An O atom (bonded to 1 In and 3 Zn; 3.86 Å from the defect) at interstitial H (charge +1; as a hydroxyl; nearest metals In at 2.5 Å, In at 2.7 Å, In at 2.7 Å, Zn at 2.8 Å and Zn at 3.0 Å) in amorphous In-Ga-Zn-O (In:Ga:Zn = 5:1:6) was studied in r2SCAN meta-GGA (remark: not checked against measurements; a learned potential made the glass; without the cell's charged background, about 0.2 eV higher per unit of positive charge; with the core hole its sign may differ), where its O 1s BE shift (initial state only) vs. mean O BE of the defect-free film equals -0.30 eV and its initial-state O 1s core-level binding energy shift relative to the same atom in the defect-free structure equals -0.04 eV.